First-principles data

formula; space group; system; functional; result
Ti6Rh7Al16; Fm-3m; Cd substituting for Al (9-fold site), 1 in 16; LDA; density of states within about 0.4 eV of the Fermi level 0.621 states/eV per atom
Ti3Rh2Pd; P4/mmm; (110) surface, 8.2 Å film; r2SCAN; density of states within about 0.2 eV of the Fermi level 1.079 states/eV per atom